| crystal | case | method | remark | mean energy of the second-lowest majority-spin niobium d level in the conduction band above the valence band maximum [eV] | bottom of the second-lowest majority-spin niobium d level in the conduction band above the valence band edge [eV] | upper edge of the second-lowest majority-spin Nb d resonance in the conduction band relative to the VBM [eV] | filling of the second-lowest majority-spin Nb d level in the conduction band [%] | on-site Nb contribution to the second-lowest majority-channel Nb d state in the conduction band [%] |
|---|---|---|---|---|---|---|---|---|
| InGaZnO4 (R3m) with Nb on 6.25% of the In sites (7.7×10²⁰ cm⁻³) | crystal with Ga and Zn in separate layers, periodic array of neutral dopants, at the undoped r2SCAN lattice, site symmetry 3m, no spin-orbit coupling | LAK on r2SCAN geometries | not checked against measurements; another form is close in energy, and other methods may prefer it | 3.33 | 3.31 | 3.34 | 0.0 | 75 |